First-principles data

formula; symmetry; case; method; remark; ΔEf [eV atom⁻¹]; measured
ordered Zr0.5Ti0.5Se2; P2/m, No. 10; ultrathin sheet, layer count 1; PBE+D3(BJ); -; -1.09; -
ordered Zn0.5Cd2.5WN4; P1, No. 1; -; LDA; doubtful: it includes the strain energy of another functional's geometry; -0.41; -
ordered In1.5Al0.5S3; R3, No. 146; -; GGA-PBEsol; -; -0.69; -
InVO4; Cmcm; -; GGA-PBEsol; -; -2.10; -
SnZnSSe; R3m, No. 160; ultrathin sheet, layer count 1; rev-vdW-DF2; -; -0.46; -
TlNaF2; R-3m; -; LDA; -; -2.37; -
SnPb2HgSeTe3; Pm, No. 6; -; SevenNet-0 (machine-learned potential); -; -0.33; -
YBi2SbS6; Cm; -; PET-OMAD-S+D3(BJ) (machine-learned potential); -; -0.90; -
VOCl; Pmmn; sheet, 1 layer; PBE+D3(BJ); -; -1.78; -
Al2SnO5; Cmcm; -; MACE-MPA-0 (machine-learned potential); -; -2.60; -
Zn4TeSe3; P-43m; -; GGA-PBE; -; -0.63; -
CdSb; Pbca, No. 61; -; revPBE; doubtful: it includes the strain energy of another functional's geometry; -0.02; formation enthalpy -15.1 kJ/mol (298 K)
L10 CoNi; -; -; SevenNet-0 (machine-learned potential); -; 0.04; -
Cd2P3I; C2/c, No. 15; -; revPBE; -; -0.25; -
InAl2N2P; P3m1; -; AM05; doubtful: it includes the strain energy of another functional's geometry; -0.45; -
MoSeTe; Pmn21; sheet, 1 layer; PET-MAD-S 1.6+D3(BJ) (machine-learned potential); -; -0.38; -
Ni3Zn2Ga; P4/mmm, No. 123; -; MACE-MPA-0 (machine-learned potential); -; -0.30; -
Ti3Ta2NbC6; C2/m; -; GGA-PBEsol; doubtful: it includes the strain energy of another functional's geometry; -0.81; -
ordered Sc0.5In0.5N; Pmmn, No. 59; -; LDA; -; -1.14; -
AlCu; P-6m2, No. 187; -; PET-MAD-S 1.6 (machine-learned potential); -; -0.13; AlCu (η2, C2/m): formation enthalpy -39.9 kJ/mol
HfTi2Ta3N6; Pmm2, No. 25; -; LDA; doubtful: it includes the strain energy of another functional's geometry; -1.74; -
K4ZnAs2; R-3m, No. 166; -; GGA-PBEsol; -; -0.42; -
ZnBi2O6; Pmn2_1, No. 31; -; r²SCAN; -; -0.97; -
ordered Ta0.25Nb0.75As0.75P0.25; P1, No. 1; -; PET-MAD-S 1.6 (machine-learned potential); -; -0.82; -
ordered K2Zn0.5Cd1.5O3; P1, No. 1; -; MACE-MPA-0 (machine-learned potential); -; -1.30; -
Ti2GeO6; C2, No. 5; -; GGA-PBEsol; -; -2.59; -
NaAgO2; C2/m, No. 12; -; PBEsol+D3(BJ); doubtful: it includes the strain energy of another functional's geometry; -0.77; -
Cd8Zn3HgS2Se10; P1, No. 1; -; MACE-MPA-0 (machine-learned potential); -; -0.62; -
ZnSiO3; Ibam, No. 72; -; MACE-MPA-0 (machine-learned potential); -; -2.40; ZnSiO3 (phase not stated): formation enthalpy -1262 kJ/mol
PdNiSi; P3m1, No. 156; -; GGA-PBEsol; -; -0.54; -
TiWTa4Al18; Cmmm; -; PET-OMat-S (machine-learned potential); -; -0.30; -
BN; P-6m2, No. 187; -; vdW-DF-cx; -; -1.34; BN (phase not stated): formation enthalpy -252.4 kJ/mol (298 K)